Computed values

formula & space group & system & theory & result & expt. \\
\hline
hexagonal platinum boride (Pt₂B) & #194 & - & r²SCAN+rVV10 & mass per unit volume 17.55 g/cm^3; energy relative to competing phases 83 meV/atom; cohesive energy Ec 6.37 eV atom⁻¹; DOS at the Fermi level 0.61 per eV per atom & - \\
orthorhombic protactinium silicide (PaSi) & #63 & - & r2SCAN & mass per unit volume 10.10 g/cm^3; energy relative to competing phases 42 meV/atom; cohesive energy Ec 5.98 eV atom⁻¹; DOS at the Fermi level 1.56 per eV per atom & - \\
tetragonal actinium aluminum nitride (AcAlN₂) & #129 & - & r²SCAN+rVV10 & mass per unit volume 8.32 g/cm^3; energy relative to competing phases 98 meV/atom; cohesive energy Ec 5.75 eV atom⁻¹ & - \\
cubic thorium tin boride (Th₃SnB) & #221 & - & r²SCAN+rVV10 & mass per unit volume 9.98 g/cm^3; energy relative to competing phases 206 meV/atom; cohesive energy Ec 6.04 eV atom⁻¹; DOS at the Fermi level 0.80 per eV per atom & - \\
orthorhombic Li₄Re₄O₇SeF₁₆ & #28 & no spin & r²SCAN+rVV10 & mass per unit volume 5.13 g/cm^3; cohesive energy Ec 4.67 eV atom⁻¹ & - \\
CaZnSi & P63/mmc & - & r2SCAN & mass per unit volume 3.51 g/cm^3; cohesive energy Ec 3.27 eV atom⁻¹; DOS at the Fermi level 0.139 per eV per atom & - \\
rhombohedral barium mercury iodide (BaHgI) & #166 & - & vdW-DF-cx & mass per unit volume 6.74 g/cm^3; energy relative to competing phases 121 meV/atom; DOS at the Fermi level 0.19 per eV per atom & - \\
tetragonal cadmium beryllium telluride (Cd₃BeTe₄) & #115 & - & r2SCAN & mass per unit volume 5.59 g/cm^3; energy relative to competing phases 48 meV/atom; cohesive energy Ec 2.51 eV atom⁻¹ & - \\
La2TiN2S2 & I4/mmm & no spin & r2SCAN & mass per unit volume 5.62 g/cm^3; cohesive energy Ec 6.14 eV atom⁻¹ & - \\
TlGeIO6 & P312 & - & r2SCAN & mass per unit volume 5.93 g/cm^3; energy relative to competing phases 55 meV/atom; cohesive energy Ec 3.58 eV atom⁻¹ & - \\
trigonal Li₃Mg₂SbTe₂ & #156 & - & r2SCAN & mass per unit volume 3.49 g/cm^3; energy relative to competing phases 10 meV/atom; cohesive energy Ec 2.87 eV atom⁻¹ & - \\
rhombohedral titanium tin carbide (Ti₄Sn₂C₃) & #166 & - & r2SCAN & mass per unit volume 6.16 g/cm^3; energy relative to competing phases 49 meV/atom; cohesive energy Ec 6.11 eV atom⁻¹; DOS at the Fermi level 0.19 per eV per atom & - \\
tetragonal cerium iron silicide (CeFe₂Si₂) & #139 & no spin & r2SCAN & mass per unit volume 6.78 g/cm^3; cohesive energy Ec 4.99 eV atom⁻¹; DOS at the Fermi level 0.979 per eV per atom & - \\
trigonal Li₄Lu₅Po₆Te₄ & #164 & - & r²SCAN+rVV10 & mass per unit volume 7.91 g/cm^3; energy relative to competing phases 42 meV/atom; cohesive energy Ec 4.07 eV atom⁻¹; DOS at the Fermi level 0.18 per eV per atom & - \\
cesium silver antimony chloride double perovskite & - & - & r²SCAN+rVV10 & mass per unit volume 3.93 g/cm^3; energy relative to competing phases -14 meV/atom; cohesive energy Ec 3.13 eV atom⁻¹ & - \\
monoclinic lutetium indium telluride (Lu₃InTe₅) & #11 & - & r²SCAN+rVV10 & mass per unit volume 7.17 g/cm^3; cohesive energy Ec 4.51 eV atom⁻¹ & - \\
orthorhombic scandium zirconium fluoride (ScZrF₇) & #65 & - & r2SCAN & mass per unit volume 3.56 g/cm^3; cohesive energy Ec 5.86 eV atom⁻¹ & - \\
orthorhombic DyOs₂SiC & #63 & - & r2SCAN & mass per unit volume 12.82 g/cm^3; energy relative to competing phases -29 meV/atom; DOS at the Fermi level 0.41 per eV per atom & - \\
akimotoite (MgSiO3) & R-3 & - & r2SCAN & mass per unit volume 3.81 g/cm^3; energy relative to competing phases 109 meV/atom; cohesive energy Ec 5.94 eV atom⁻¹ & density = 3.795 g/cm³ (ilmenite structure, 298 K) \\
tetragonal AcOBr (actinium oxybromide) & #129 & - & r²SCAN+D4 & mass per unit volume 7.79 g/cm^3; energy relative to competing phases -209 meV/atom & density = 7.9 g/cm³ (tetragonal, 298 K) \\
CoSbTe & P21/c & - & r²SCAN+rVV10 & mass per unit volume 8.26 g/cm^3; energy relative to competing phases -23 meV/atom; cohesive energy Ec 3.63 eV atom⁻¹; DOS at the Fermi level 0.21 per eV per atom & CoSbTe (marcasite type, Pnnm): density = 8.11 g/cm³ (298 K, X-ray density) \\
tetragonal Be₉H₄O₇ & #119 & - & r²SCAN+rVV10 & mass per unit volume 2.26 g/cm^3; energy relative to competing phases 54 meV/atom; cohesive energy Ec 5.30 eV atom⁻¹ & - \\
rhombohedral intermetallic HgZn & #166 & - & r²SCAN+rVV10 & mass per unit volume 11.58 g/cm^3; cohesive energy Ec 1.10 eV atom⁻¹; DOS at the Fermi level 0.319 per eV per atom & - \\
rhombohedral KLaS₂ (potassium lanthanum sulfide) & #166 & - & r2SCAN & mass per unit volume 3.45 g/cm^3; energy relative to competing phases -127 meV/atom; cohesive energy Ec 4.87 eV atom⁻¹ & - \\
B2 ScPt & #221 & - & PBE & mass per unit volume 11.06 g/cm^3; cohesive energy Ec 6.05 eV atom⁻¹; DOS at the Fermi level 0.63 per eV per atom & - \\
rhombohedral CsICl₂ (caesium dichloroiodide) & #166 & - & r²SCAN+rVV10 & mass per unit volume 4.01 g/cm^3; energy relative to competing phases -52 meV/atom; cohesive energy Ec 2.60 eV atom⁻¹ & density = 3.86 g/cm³ \\
Rh2BeSi & P21 & - & r2SCAN & mass per unit volume 8.39 g/cm^3; energy relative to competing phases 150 meV/atom; cohesive energy Ec 5.55 eV atom⁻¹; DOS at the Fermi level 0.22 per eV per atom & - \\
tetragonal LaOBr (lanthanum oxybromide) & #129 & - & r2SCAN & mass per unit volume 5.95 g/cm^3; energy relative to competing phases -161 meV/atom; cohesive energy Ec 5.99 eV atom⁻¹ & density = 6.11 g/cm³ (PbFCl type, X-ray density from lattice constants, X-ray diffraction) \\
hexagonal intermetallic ZrBe₂ & #191 & - & PBEsol & mass per unit volume 4.54 g/cm^3; DOS at the Fermi level 0.62 per eV per atom & density = 4.429 g/cm³ (X-ray density) \\
rhombohedral rubidium holmium oxide (RbHoO₂) & #166 & - & r2SCAN & mass per unit volume 6.96 g/cm^3; energy relative to competing phases -109 meV/atom & - \\
tetragonal scandium hafnium fluoride (ScHfF₇) & #102 & - & r2SCAN & mass per unit volume 4.78 g/cm^3; cohesive energy Ec 5.97 eV atom⁻¹ & - \\
low-pressure magnesium boron nitride & - & - & r²SCAN+rVV10 & mass per unit volume 2.43 g/cm^3; energy relative to competing phases 23 meV/atom; cohesive energy Ec 4.80 eV atom⁻¹ & density = 2.39 g/cm³ (hexagonal, Mg3BN3(I), low-pressure phase) \\